First-principles data

AlGeTaO6 (P42nm) | hybrid DFT (HSE06) | calculated band gap: 3.77 eV
Rb2Zn2PAs (P3m1) | hybrid DFT (HSE06) | calculated band gap: 0.61 eV
FeRe3Hf2 (R-3m) | PBEsol+DMFT | calculated band gap: 0.00 eV
V3CrP4 (Pm), (001) in-plane biaxial strain of +2%, no out-of-plane cell relaxation | r²SCAN+rVV10 | calculated band gap: 0.00 eV
Pt2HfY (P4/mmm) | DFT (LDA) | calculated band gap: 0.00 eV
Ge3Si4C3 (R3m) | revTPSS | calculated band gap: 0.00 eV
NiSeS (P213) | DFT (r2SCAN) | calculated band gap: 0.00 eV
PbZrSr2O6 (C2/m) | TPSSh | calculated band gap: 3.39 eV